r2SCAN meta-GGA predicts that La2Pd2Rh [Amm2, #38] has a resistivity times mean free path along worst axis of 23.8 ×10⁻¹⁶ Ω m².
r2SCAN meta-GGA predicts that Mg8Pt2Sn [C2/m, #12] has a resistivity times mean free path along worst axis of 20.1 ×10⁻¹⁶ Ω m².
r2SCAN meta-GGA predicts that GaMn8V3 [P3m1, #156] has a resistivity times mean free path along worst axis of 51.5 ×10⁻¹⁶ Ω m² and a spin polarisation of current of 54 %.
r2SCAN meta-GGA predicts that AsCa2Ni4Sb3 [P-4m2, #115] has a resistivity times mean free path along worst axis of 27.5 ×10⁻¹⁶ Ω m².
r2SCAN meta-GGA gives Hf4InPd15 [P4/mmm, #123] a resistivity times mean free path along worst axis of 86.2 ×10⁻¹⁶ Ω m².
r2SCAN meta-GGA gives RhRuTe4 [P2_1/c, #14] a resistivity times mean free path along worst axis of 30.2 ×10⁻¹⁶ Ω m².
r2SCAN meta-GGA predicts that PtSi2Sr [R-3m, #166] has a resistivity times mean free path along worst axis of 35.3 ×10⁻¹⁶ Ω m².
r2SCAN meta-GGA gives AgBi2O6Pd [R3, #146] a resistivity times mean free path along worst axis of 171 ×10⁻¹⁶ Ω m² and a spin polarisation of current of -20 %.
r2SCAN+rVV10 predicts that Ca4LaSe5 [I4/mmm, #139] has a resistivity times mean free path along worst axis of 392 ×10⁻¹⁶ Ω m².
r2SCAN meta-GGA gives Ba2In3Sn [Pmm2, #25] a resistivity times mean free path along worst axis of 41.8 ×10⁻¹⁶ Ω m².
r2SCAN meta-GGA gives La4Y3 [I4/mmm, #139] a resistivity times mean free path along worst axis of 62.7 ×10⁻¹⁶ Ω m² and a spin polarisation of current of -3 %.
r2SCAN+U+rVV10 predicts that NaPb2MnBr8 [P2/m] has a resistivity times mean free path along worst axis of 377 ×10⁻¹⁶ Ω m² and a spin polarisation of current of 84 %.